DFT results

Formula; Symmetry; Case; Functional; Remark; Result
Zn2Si2P3As; C2; Ge substituting for As, 1 in 4; HSE06; -; "computed widest gap near the Fermi level 0.853 eV; computed gap between filled and empty levels 0.441 eV; net spin moment of the cell 1 μB; largest spin moment on one atom 0.268 μB"
N2S3Cl2; P21; sheet, 2 layers; r²SCAN+D4; doubtful; ionization potential 5.99 eV